Calculated properties

We ran DFT-PBEsol on Li4RbCs3Si2O8 in P1, #1 and found that its E_mix (ref. Rb2Li2SiO4 and Cs2Li2SiO4, both P-1) is -0.545 meV per atom.
When Li2RbCsSiO4 in P-1, #2 is calculated with PBE0 (remark: doubtful: it includes the strain energy of another functional's geometry), the E_mix (ref. Rb2Li2SiO4 and Cs2Li2SiO4, both P-1) is -2.321 meV per atom.